We ran r2SCAN with HSE06 band edges on the Se self-interstitial (Seᵢ) in HgBeSe₂ [Pna2₁] and found that its (+/2+) thermodynamic transition level above the valence band edge is 0.38 eV, its (+/2+) thermodynamic transition level below the conduction band edge is 1.54 eV, its (0/+) thermodynamic transition level above the valence band edge is 0.55 eV and its (0/+) thermodynamic transition level below the conduction band edge is 1.37 eV. When YGaF₆ [C2/m] is calculated with hybrid DFT (HSE06), the calculated bandgap in the monolayer limit is 8.97 eV. We ran DFT (r2SCAN) on CuAl(001) [Pmma] (top layer Cu, then Al) and found that its surface energy per unit area is 0.95 J/m². We ran r2SCAN+rVV10 on CdSn₂As₂(0001) [R3̄m] (top layer Sn, then As) and found that its Sn surface-atom displacement along the outward normal, referenced to the slab center is 0.05 Å. We ran hybrid DFT (HSE06) on ordered BeSnAs₁.₅P₀.₅(001) [C2] (top layer half a plane of As, then Sn, from the bulk band edges) and found that its E_vac − E_VBM is 4.93 eV. When interstitial Ru (Ruᵢ) diffusion in germanium oxide [P3₁21] (α-quartz, singly positive, unpaired electrons: 3) is calculated with hybrid DFT (HSE06), the barrier to migration in the [0 0 1] direction is 0.22 eV. We ran r2SCAN with HSE06 band edges on a C dopant on an O site (C_O) in Y₆SeO₁₂ [R3̄] (at (0.03, 0.23, 0.4), Wyckoff 18f, μi from equilibrium with the crystal's decomposition phases) (remark: further charges may be stable) and found that its formation energy (charge +4, Fermi level at VBM) is 1.89 eV, its formation energy (charge +3, Fermi level at VBM) is 3.86 eV, its formation energy (charge +2, Fermi level at VBM) is 5.45 eV, its formation energy (charge +1, Fermi level at VBM) is 7.93 eV and its formation energy (charge 0, Fermi level at VBM) is 9.70 eV. We ran DFT (r2SCAN) on Ba₂WO₅ [Pnma] and found that its nearest-neighbour W–O distance is 1.83 Å and its nearest-neighbour Ba–O distance is 2.62 Å.